Computed values

H-covered Ge(110), reaction GeCl4(g) + H* → GeCl3* + HCl(g) (exchange with a surface group; the two bonds swap partners) at a surface Ge atom, 1.36 nm² cell by r2SCAN+rVV10 -> transition-state interatomic distance of the Ge–Ge bond made in the reaction 2.65 Å, d(Cl–H) at the TS (bond formed) 2.03 Å, d(Ge–Cl) at the TS (bond cleaved) 2.46 Å, d(Ge–H) at the TS (bond cleaved) 1.61 Å, lower bound on ν_imag at the transition state 291 cm-1